First-principles data

| formula | case | theory | remark | Ru–O bond length [Å] | shortest Ru-Ru bond distance [Å] | maximum Ru–Ru bond length [Å] | distance from surface Ru to the bonded F atom of the adsorbate [Å] |
|---|---|---|---|---|---|---|---|
| Ru(0001), with a quarter layer of O in hcp hollows (2×2) | surface Ru atom (bonded to O and 9 Ru, and to F of the adsorbate; 1.1 Å below the adsorbate-free surface's top heavy atom; one of 2 alike) beside reacted hexafluorobutadiene (split into F (on Ru) and C4F5 (on O and Ru)), coverage 0.99 per nm² | r²SCAN+rVV10 | other products may be lower | 2.01 | 2.54 | 2.87 | 2.15 |